thermal ALD of Rh on Rh(111) from Rh(Me-amd)(CO)2, then AlH3(N(CH3)3), doses: 10 Pa for 2 s then 100 Pa for 10 s, with 5 s purges, Me-amd: N,N'-dimethylacetamidinate by a mean-field microkinetic model on r2SCAN+rVV10//rev-vdW-DF2 (worse than guessing on published processes) (remark: this model missed its lab check; the model has no sink for the precursor's carbon, so any that stays limits growth; the slab's lower magnetic state isn't used; unlimited, CVD-like growth from an endless supply of gas, off the film's composition, with solid AlN favoured; the co-reactant alone keeps depositing its own metal) -> net growth per cycle (GPC) of Rh at 400 °C 7.5 atoms/nm²